Simulation summary

Crystal	System	Functional	Remark	Initial-state O 1s binding-energy shift (relative to its element's mean in the defect-free film) [eV]	Initial-state O 1s binding-energy shift (relative to the same atom without the defect) [eV]
a-InGaZnO₄ model prepared by cooling at 3 K/ps	O atom (bonded to 1 In, 1 Ga and 1 Zn; 3.56 Å from the defect) at an O vacancy holding one H (charge -1; as H on metal; the missing O was bonded to 2 In, 1 Ga and 1 Zn; nearest metals In at 1.3 Å, In at 2.1 Å, Ga at 2.3 Å, Zn at 2.7 Å and Ga at 3.4 Å)	DFT-r2SCAN	not checked against measurements; a learned potential made the glass; metals trap two of the electrons, and in HSE06 such forms are almost never as stable as charge +1; without the cell's charged background, about 0.2 eV higher per unit of positive charge; with the core hole its sign may differ	-0.32	-0.08